Computed values

* Cd5HgSe3Te3 (P3m1), I substituting for Se (site 1 of 3), 1 in 9: DFT (r2SCAN) substitution energy 0.86 eV
* TiRuIrAl (F-43m): hybrid DFT (HSE06) calculated band gap 0.97 eV